* As4Se4Br3Cl (#8): r2SCAN+D3(BJ) mean distance from the As site to its 6 nearest neighbours 2.699 Å